- Cu$_{9}$Al$_{3}$Ge [P6$_{3}$/m, hexagonal]: DFT-r2SCAN spectral width of the hyperbolic region 0.00 eV, CIELAB chroma 4, L* 78, a* value 4, CIELAB yellow-blue coordinate b* 0.0, minimum plasma frequency over polarization directions 5.58 eV
- chromium tetraboride (CrB$_{4}$) [Pnnm, orthorhombic]: DFT-r2SCAN spectral width of the hyperbolic region 0.00 eV, CIELAB chroma 6, L* 72, a* value 3, CIELAB yellow-blue coordinate b* -5, minimum plasma frequency over polarization directions 1.28 eV
- BaMg2Cd4 [Pnma]: DFT-r2SCAN spectral width of the hyperbolic region 0.00 eV, CIELAB chroma 2, L* 86, a* value 1, CIELAB yellow-blue coordinate b* -1, minimum plasma frequency over polarization directions 2.17 eV
- Y5Pt2In4 [Pbam]: DFT-r2SCAN spectral width of the hyperbolic region 0.00 eV, CIELAB chroma 1, L* 77, a* value 1, CIELAB yellow-blue coordinate b* 0.0, minimum plasma frequency over polarization directions 1.80 eV
- ordered ZnGa$_{0.5}$Al$_{1.5}$ [P$\bar{3}$m1, trigonal]: DFT-r2SCAN spectral width of the hyperbolic region 0.00 eV, CIELAB chroma 1, L* 96, a* value -1, CIELAB yellow-blue coordinate b* 0.0, minimum plasma frequency over polarization directions 10.41 eV
- MgAl$_{3}$Si$_{4}$ [Im$\bar{3}$m, cubic]: DFT-r2SCAN spectral width of the hyperbolic region 0.00 eV, CIELAB chroma 2, L* 96, a* value -2, CIELAB yellow-blue coordinate b* -1, minimum plasma frequency over polarization directions 12.45 eV
- Hf3ZrO [Cm]: DFT-r2SCAN spectral width of the hyperbolic region 0.00 eV, CIELAB chroma 1, L* 78, a* value -1, CIELAB yellow-blue coordinate b* -1, minimum plasma frequency over polarization directions 1.86 eV
- Zr$_{4}$Mo [I4/m, tetragonal]: DFT-r2SCAN spectral width of the hyperbolic region 0.00 eV, CIELAB chroma 1, L* 78, a* value -1, CIELAB yellow-blue coordinate b* 0.0, minimum plasma frequency over polarization directions 4.01 eV
- CaMg$_{2}$Rh [Pnma, orthorhombic]: DFT-r2SCAN spectral width of the hyperbolic region 0.00 eV, CIELAB chroma 3, L* 81, a* value -1, CIELAB yellow-blue coordinate b* 3, minimum plasma frequency over polarization directions 3.50 eV
- LuSnSe [P4/nmm, tetragonal]: DFT-r2SCAN spectral width of the hyperbolic region 0.77 eV, CIELAB chroma 16, L* 71, a* value 5, CIELAB yellow-blue coordinate b* 15, minimum plasma frequency over polarization directions 1.78 eV
- Y5Ru2Bi [I4/mcm]: DFT-r2SCAN spectral width of the hyperbolic region 0.00 eV, CIELAB chroma 3, L* 77, a* value 1, CIELAB yellow-blue coordinate b* 3, minimum plasma frequency over polarization directions 2.31 eV
- Y$_{2}$MnTe$_{7}$ [Cmmm, orthorhombic]: r²SCAN+rVV10 spectral width of the hyperbolic region 1.66 eV, CIELAB chroma 12, L* 67, a* value 11, CIELAB yellow-blue coordinate b* 4, minimum plasma frequency over polarization directions 0.65 eV